r²SCAN+SOC gives VRuIr6 (P4/mmm) an electronic DOS in a window of about ±0.4 eV centered on the Fermi energy of 0.887 states/eV per atom. r²SCAN predicts that a neutral Ga monovacancy (V_Ga) in Sc4AuZnGa2 (R-3m) (32 atoms/cell) has an electronic DOS in a window of about ±0.4 eV centered on the Fermi energy of 0.685 states/eV per atom. SOGGA predicts that neutral Te on the Sn site (Te_Sn) in La4SnPTe2 (P2/m) (32 atoms/cell) has an electronic DOS in a window of about ±0.4 eV centered on the Fermi energy of 0.429 states/eV per atom. r²SCAN gives Mo substituting for Cr in VCrFe2 (F-43m) (1 in 8) (remark: doubtful) an electronic DOS in a window of about ±0.4 eV centered on the Fermi energy of 0.904 states/eV per atom, a spin polarisation of the electronic states near the Fermi level of 44.71 %, a cell spin magnetic moment of 27.73 μB and a largest on-site spin moment of 2.218 μB. r²SCAN gives a neutral Sn monovacancy (V_Sn) (next to 2 Ag, 1 Au and 3 Pd) in Pd2AuAgSn4 (P2/m) (32 atoms/cell) an electronic DOS in a window of about ±0.4 eV centered on the Fermi energy of 0.395 states/eV per atom. r²SCAN gives Hf9Zr3N5F (P-1) (dopants close together) an electronic DOS in a window of about ±0.4 eV centered on the Fermi energy of 0.518 states/eV per atom and a pair interaction energy (negative = attractive) of -0.051 eV. optB88-vdW gives Cu on the Zn site (Cu_Zn) (site 1 of 2) in La4Zn3Si5 (P-6m2) (1 out of 9) an electronic DOS in a window of about ±0.4 eV centered on the Fermi energy of 0.461 states/eV per atom. GGA-PBEsol predicts that neutral Si on the Sn site (Si_Sn) (next to 1 C) in Sn2Si4C3Ge3 (P1) (24 atoms/cell) has an electronic DOS in a window of about ±0.4 eV centered on the Fermi energy of 0.184 states/eV per atom.